{"formula": "CuAg8", "sg": "P-31m", "xc": "hybrid DFT (HSE06)", "remark": "doubtful", "DOS near E_F (about ±0.4 eV) [states/eV per atom]": 0.266}
{"formula": "NiAuIn4", "sg": "P4/mmm", "case": "neutral In vacancy, 24-atom cell", "xc": "AM05", "DOS near E_F (about ±0.4 eV) [states/eV per atom]": 0.419}